Computed values

Q: What does PBEsol on HSE06 geometries give for a Hg substitutional on Hf in monoclinic hafnium dioxide (charge -1, spin 1/2, about C1 symmetry, nucleus: Hg with 6 O at 2.12 to 2.40 Å, part of the defect, 2.21 Å from the atom with the most spin)?
A: The ∫(ρ↑ − ρ↓) dV over the atom's Voronoi cell is 0.198 electrons.

Task: estimate the r2SCAN on HSE06 geometries result for F in an interstitial position next to a vanadium substitutional on Si in 4H-silicon carbide (P63mc) (4H polytype, charge -1, spin 1/2, on the hexagonal site of Si, about Cs symmetry, nucleus: V with 1 F at 1.89 Å and 4 C at 1.99 to 2.03 Å, part of the defect and with the most spin).
Answer: ∫(ρ↑ − ρ↓) dV over the atom's Voronoi cell 0.986 electrons

Task: estimate the HSE06 result for H in an interstitial position next to substitutional Ag in Si (silicon) (charge 0, spin 1, about C3v symmetry, nucleus: Si with 4 Si at 2.33 to 2.36 Å, 2.33 Å from the atom with the most spin, mean of 6 alike) (remark: not fully relaxed).
Answer: ∫(ρ↑ − ρ↓) dV over the atom's Voronoi cell 0.029 electrons, p contribution to the site's PAW-sphere spin magnetisation 0.007 electrons and d-orbital spin population in the atom's PAW sphere 0.004 electrons

Q: What does PBEsol on HSE06 geometries give for an O vacancy next to a Zr substitutional on La in hexagonal lanthanum(III) oxide (P-3m1) (charge 0, spin 1/2, on the O site with 4 La at a mean 2.39 Å, about Cs symmetry, nucleus: La with 6 O at 2.37 to 2.78 Å, 3.51 Å from the atom with the most spin, mean of 2 alike) (remark: this charge is never the stable one)?
A: The ∫(ρ↑ − ρ↓) dV over the atom's Voronoi cell is 0.100 electrons.

Q: What does PBEsol on HSE06 geometries give for Ti in an interstitial position in Ge (germanium) (at the measured lattice, charge +2, spin 1, about C3v symmetry, nucleus: Ge with 4 Ge at 2.44 to 2.57 Å and 1 Ti at 2.58 Å, 2.58 Å from the atom with the most spin, mean of 3 alike)?
A: The ∫(ρ↑ − ρ↓) dV over the atom's Voronoi cell is 0.029 electrons.

Q: What does HSE06 give for a W substitutional on Hf next to a Sc substitutional on Hf in HfZrO4 (HZO) (Pc) (polar orthorhombic phase, Hf and Zr in alternate (001) planes, charge 0, spin 1/2, about C1 symmetry, nucleus: Hf with 7 O at 2.03 to 2.26 Å, 3.8 Å from the atom with the most spin)?
A: The ∫(ρ↑ − ρ↓) dV over the atom's Voronoi cell is 0.003 electrons and the d-orbital spin population in the atom's PAW sphere is 0.002 electrons.

Q: What does DD-PBE0 on HSE06 geometries give for N on O's site next to Ti on Zr's site in monoclinic ZrO2 (P21/c) (charge +2, spin 1/2, on the O site with 3 Zr at a mean 2.09 Å, about C1 symmetry, nucleus: Zr with 7 O at 2.02 to 2.29 Å, 3.07 Å from the atom with the most spin)?
A: The ∫(ρ↑ − ρ↓) dV over the atom's Voronoi cell is 0.012 electrons.

Q: What does PBEsol on HSE06 geometries give for a W substitutional on Al in AlN (aluminum nitride) (charge 0, spin 3/2, about Cs symmetry, nucleus: W with 4 N at 2.00 to 2.18 Å, part of the defect and with the most spin) (remark: the ground state is unsure)?
A: The ∫(ρ↑ − ρ↓) dV over the atom's Voronoi cell is 1.799 electrons.

Q: What does r2SCAN on HSE06 geometries give for a B vacancy next to a C substitutional on B in cubic boron nitride (charge -1, spin 1/2, about Cs symmetry, nucleus: C with 4 N at 1.40 to 1.55 Å, part of the defect, 4.05 Å from the atom with the most spin)?
A: The ∫(ρ↑ − ρ↓) dV over the atom's Voronoi cell is 0.001 electrons.

Q: What does HSE06 give for a Pd substitutional on Sn in rutile stannic oxide (P42/mnm) (charge +1, spin 1/2, about C2v symmetry, nucleus: Sn with 6 O at 2.05 to 2.10 Å, 5.49 Å from the atom with the most spin, mean of 2 alike)?
A: The ∫(ρ↑ − ρ↓) dV over the atom's Voronoi cell is -0.001 electrons and the p contribution to the site's PAW-sphere spin magnetisation is -0.001 electrons.

Q: What does PBEsol on HSE06 geometries give for a Mg substitutional on Al next to a Hf substitutional on Al in corundum (aluminium oxide) (charge +1, spin 1/2, about C1 symmetry, nucleus: Al with 6 O at 1.85 to 1.95 Å, 3.28 Å from the atom with the most spin)?
A: The ∫(ρ↑ − ρ↓) dV over the atom's Voronoi cell is 0.000 electrons.

Q: What does HSE06 give for a Fe substitutional on Si in zinc-blende SiGe (an ordered alloy, charge -2, spin 2, about Td symmetry, nucleus: Ge with 4 Si at 2.39 to 2.40 Å, 6.06 Å from the atom with the most spin, mean of 12 alike)?
A: The ∫(ρ↑ − ρ↓) dV over the atom's Voronoi cell is 0.014 electrons, the net s-electron spin within the atom's projector augmented-wave sphere is 0.001 electrons and the p contribution to the site's PAW-sphere spin magnetisation is 0.009 electrons.